formula & system & method & remark & result \\
\hline
initially clean Ru(0001) with 15.9 Cl atoms added per nm² & recoil ejection of Cl from the surface, outward normal impulse on an outermost chlorine atom bound to 1 surface ruthenium atom, recoil energy 3.496 eV, one trajectory in a 0.76 nm² simulation cell at 0 K & r2SCAN molecular dynamics & - & attractive force drawing Cl back to the surface after 174.78 fs 0.14 eV/Å \\
reaction Mo(N(CH3)2)2* + H* → Mo(N(CH3)2)* + HN(CH3)2* on Mo/Si-terminated tetragonal MoSi2(110) & - & r2SCAN+rVV10//rev-vdW-DF2 & this method puts whole depositions too far uphill & reaction energy for separately adsorbed reactants and products 0.63 eV \\
B_C–H complex near the interface between SiO2 and the polar faces of 4H-SiC & 1.3 Å into the 4H-SiC from its (0001) silicon-face interface with SiO2 (interface 1) & hybrid DFT (HSE06) & one site in one model; its depth differs with its charge; this method missed its lab check & isotropic B-11 hyperfine coupling constant of the atom with the largest spin density, charge state +1 7.8 MHz \\
scission by aqueous HF2⁻ of the W–N bond in a WO2(OH)-NHWO2OH cluster modeling the oxidized surface of tungsten nitride & with 3 extra explicit water molecules and 1 M etchant, route where the new group first attaches to the metal & ωB97M-V/SMD//B3LYP-D4 & this method missed its lab check; includes the metal's uptake of water; the metal may hold too few waters; forms with a further bridge, which can be much lower, were left out & electronic energy of the reactant complex relative to the isolated reactants -144.5 kJ mol⁻¹; TS1 electronic energy relative to infinitely separated reactants (W-F bond forming, H transferring) -127.9 kJ mol⁻¹; electronic energy of the intermediate (bond intact, new non-water ligand on the metal) relative to separated reactants -190.4 kJ mol⁻¹; electronic energy of TS2 (W-N bond cleavage) relative to the separated reactants -142.4 kJ mol⁻¹; electronic energy of the post-reaction complex with respect to the separated reactants -259.1 kJ mol⁻¹ \\
In-Ga-Zn oxide (amorphous, 4:1:1 metal atomic ratio) & In atom (bonded to 5 O; to 6 O without the defect; 2.16 Å from the defect) at an O vacancy with one H 2.9 Å away (charge -1; as H on metal; the missing O was bonded to 3 In and 1 Zn; the metals nearest to the vacant site are In at 1.9 Å, In at 2.1 Å, Zn at 2.2 Å, In at 2.2 Å and In at 3.6 Å) & DFT (r2SCAN) & such values missed their lab check, which had only other elements; a learned potential made the glass; it may ionize in a larger cell; metals trap two of the electrons, and in HSE06 such forms are almost never as stable as charge +1; the sign means little, as η is near 1 & quadrupole coupling constant C_Q of ¹¹⁵In 145 MHz; asymmetry parameter of the nuclear quadrupole interaction 0.95 \\
amorphous In-Ga-Zn oxide (In:Ga:Zn = 2:3:1) & O atom (bonded to 2 Ga and 1 Zn at 1.82 to 2.09 Å), defect-free, quenched sample 5 & DFT (r2SCAN) & such values missed their lab check; a learned potential made the glass & nuclear quadrupole coupling constant C_Q of ¹⁷O 4.82 MHz; asymmetry parameter of the nuclear quadrupole interaction 0.58 \\
TiN(001)/a-SiO2/TiN(001) stack with 1.7 extra O atoms per nm² & N vacancy (in the electrode's outer plane; nearest its centre are Ti at 2.2 Å, Ti at 2.3 Å and Ti at 2.3 Å) in a stack & PBEsol on r2SCAN geometries & atoms' shifts narrowly missed their lab check; one small model of the interface & Ti 2p ΔBE due to the defect (initial state, single atom, r = 2.2 Å from the defect centre) -0.22 eV; change in Ti 2p binding energy on introducing the defect (initial-state model, 4-atom average at 2.3 Å from the defect centre) -0.29 eV; initial-state N 1s core-level shift (CLS) in binding energy due to the defect for a single atom at 2.9 Å from its centre (lower in value of 2 inequivalent sites there) -0.02 eV; defect-induced N 1s XPS binding energy shift in the initial-state approximation, averaged over the 2 atoms forming the higher-valued of 2 sets located 2.9 Å from the center of the defect 0.08 eV; defect-induced initial-state N 1s binding-energy shift averaged over 4 atoms 3.0 Å from the defect center (lower-valued of 2 site types at that distance) -0.01 eV; initial-state ΔBE(N 1s) due to the defect (single atom, higher ΔBE of 2 site types 3.0 Å from defect center) 0.22 eV \\
In-Ga-Zn oxide (amorphous, 1:3:2 metal atomic ratio) & O atom (bonded to 3 Ga; 3.04 Å from the defect) at an O vacancy (charge +2; the missing O was bonded to 3 Ga; nearest metals Ga at 1.9 Å, Ga at 2.1 Å, Ga at 2.4 Å, Ga at 3.3 Å and Ga at 3.3 Å) & HSE06 on r2SCAN geometries & such values missed their lab check; a learned potential made the glass; includes a lasting rearrangement of the glass & nuclear quadrupole coupling constant C_Q of ¹⁷O 4.90 MHz \\
α-cristobalite SiO2(101) slab bearing 4.9 single silanols (≡Si-OH) per square nanometer of surface & band of the bend of CH bonded to two C and Hf (mixed with the C-C stretch of CH bonded to two C and Hf; the 2nd highest in wavenumber of 5 such; 2 modes per cell) at the reacting site after the step O-Hf(C5H5)(NMe2)(OH)* + H2O → O-Hf(C5H5)(OH)2* + HNMe2 (earlier: HfCp(NMe2)3 binds at O-H and loses NMe2 as HNMe2, then H2O replaces the grafted group's NMe2 with OH, releasing HNMe2), A_cell = 1.6 nm² & DFT-PBEsol & not checked against measurements; the product may have lower forms & IR band intensity per simulation cell (electric field along the surface normal) 8.7 km/mol \\
otherwise H-covered Al0.5Ga0.5N(0001) & reaction NH2* + H* → NH3(g) (recombinative desorption) at two neighbouring top atoms (Ga-NH2 and Ga-H), three-quarter H coverage of the outermost atoms, 1.02 nm² cell & r2SCAN+rVV10 & not checked against measurements; one random arrangement of the alloy; the initial surface has a lower form; the surface rearranged as it relaxed & E(separated products) − E(initial state) 3.03 eV; reaction energy to the bound products, pre-desorption 1.19 eV \\
the reaction Al(CH3CH(CH2)CH3)2* + NiCl2* → Al(CH3CH(CH2)CH3)2Cl* + NiCl* on Al-terminated Ni2Al3(10-11) & - & RPBE//rev-vdW-DF2 & this method puts whole depositions too far uphill & reaction energy for separately adsorbed reactants and products 0.05 eV \\
tetragonal (P42/nmc) phase of Hf0.5Zr0.5O2 with cation-site Ta on 12.5% of cation sites and anion-site N on 6.25% of anion sites & 0 GPa, Hf14Zr14Ta4O60N4 quasirandom supercell, single configuration & r2SCAN+rVV10 & this method missed its lab check; the tetragonal cell is distorted, and is tetragonal only on average; the atoms moved further after the cell was relaxed, which leaves some stress & average clamped static dielectric constant 46.7; lowest principal low-frequency permittivity at constant strain, electronic plus ionic 20.2; intermediate principal static dielectric constant at constant strain 55.3; highest principal component of the static clamped-strain permittivity 64.7 \\
gas-phase formation of GeH3OOH and H2 from GeH4 and H2O2 by protonolysis & - & PBE0-D3(BJ)//ωB97X-D3(BJ) & - & ΔHr(T = 298 K) -5.6 kJ mol⁻¹ \\
amorphous In-Ga oxide (In:Ga = 1:5) & O atom (bonded to 2 Ga at 1.81 to 1.82 Å), defect-free, quenched sample 8 & DFT (r2SCAN) & such values missed their lab check; a learned potential made the glass; the sign means little, as η is near 1 & nuclear quadrupole coupling constant C_Q of ¹⁷O -5.01 MHz; asymmetry parameter of the nuclear quadrupole interaction 0.93 \\
Si0.5Ge0.5 grown pseudomorphically on Si(001) & Si atom (bonded to 3 Si at 2.35 to 2.48 Å; 2.1 Å from the defect's centre; 2.4 Å into the Si from the interface) at a Si vacancy (charge 0; 3.4 Å into the Si from the interface) in a stack & r2SCAN ΔSCF on HSE06 geometries & atoms' shifts narrowly missed their lab check; one small model of the interface; the frozen core made Si's shifts 12% too large in test molecules & defect-induced shift in the Si 2p binding energy of the same atom -0.12 eV \\
an extra W atom in amorphous Zr2Al2O7 & charge +6, mean over cells' lowest sites & DFT (r2SCAN) & a learned potential made the glass & Bader charge of W 3.16 e; M_tot 0.0 μ_B \\